DFT results

1. EuCu2Ge2 (space group I4/mmm): r2SCAN (remark: without LO-TO splitting) highest optical phonon frequency at Γ 221 cm⁻¹
2. Te2Se (space group P6_3mc): r2SCAN+rVV10 (remark: without LO-TO splitting) highest optical phonon frequency at Γ 203 cm⁻¹